MoTi4GeSi2 (space group Cmcm)
functional: r²SCAN
D_calc: 5.777 g/cm^3
avg. NN distance r_NN: 2.735 Å
cell length a: 5.648 Å
b-axis length: 15.03 Å
c: 5.639 Å

Sc2In2SbTe3 (space group Imm2)
functional: GGA-PBEsol
D_calc: 6.093 g/cm^3
avg. NN distance r_NN: 2.935 Å
cell length a: 5.926 Å
b-axis length: 6.154 Å
c: 12.32 Å
avg. NN distance at the Sc site (6 neighbors): 2.991 Å

Ni2Pt3Fe2 (space group R3m)
functional: GGA-PBEsol
D_calc: 14.87 g/cm^3
avg. NN distance r_NN: 2.555 Å
cell length a: 2.661 Å
c: 44.49 Å
avg. NN distance at the Fe site (12 neighbors): 2.607 Å

TeO2 (space group C2)
functional: rev-vdW-DF2
D_calc: 5.844 g/cm^3
avg. NN distance r_NN: 1.932 Å
cell length a: 7.225 Å
b-axis length: 4.678 Å
c: 5.384 Å
∠(a, c) of the conventional cell: 94.45 degrees
expt.: TeO2 (phase not stated): density 5.91 g/cm³ (one of two forms listed, form not named)

AlGaNSb (space group P3m1)
functional: r²SCAN
D_calc: 5.067 g/cm^3
avg. NN distance r_NN: 2.118 Å
cell length a: 3.674 Å
c: 6.518 Å
avg. NN distance at the Ga site (3 neighbors): 2.171 Å

Sr2FeWO6 (space group Fm-3m)
functional: r²SCAN
D_calc: 6.802 g/cm^3
avg. NN distance r_NN: 2.118 Å
cell length a: 7.931 Å
avg. NN distance at the Fe site (6 neighbors): 2.031 Å

Pb4STe3 (space group R-3m), R3m chemical order, 25% hetero-pairs
functional: r²SCAN
D_calc: 7.910 g/cm^3
avg. NN distance r_NN: 3.171 Å
cell length a: 4.522 Å
c: 88.47 Å

Sn2TaHf3 (space group P-3m1)
functional: r²SCAN
D_calc: 12.82 g/cm^3
avg. NN distance r_NN: 2.896 Å
cell length a: 4.914 Å
c: 5.906 Å
avg. NN distance at the Hf site (14 neighbors): 3.203 Å

Al8Ga4PtCuY2 (space group I4/mmm)
functional: r²SCAN
D_calc: 5.421 g/cm^3
avg. NN distance r_NN: 2.552 Å
cell length a: 5.886 Å
c: 16.46 Å
avg. NN distance at the Cu site (8 neighbors): 2.484 Å

InAl2GaAs2Bi2 (space group Cm)
functional: r²SCAN
D_calc: 5.863 g/cm^3
avg. NN distance r_NN: 2.567 Å
cell length a: 15.89 Å
b-axis length: 4.322 Å
c: 7.467 Å
∠(a, c) of the conventional cell: 117.1 degrees

ZnSn4Te5 (space group I4/mmm)
functional: r²SCAN
D_calc: 6.349 g/cm^3
avg. NN distance r_NN: 2.976 Å
cell length a: 4.462 Å
c: 30.96 Å
avg. NN distance at the Zn site (6 neighbors): 3.041 Å

TiMo2HfO8 (space group P2/m)
functional: r²SCAN
D_calc: 6.593 g/cm^3
avg. NN distance r_NN: 2.003 Å
cell length a: 4.677 Å
b-axis length: 3.146 Å
c: 9.350 Å
∠(a, c) of the conventional cell: 90.20 degrees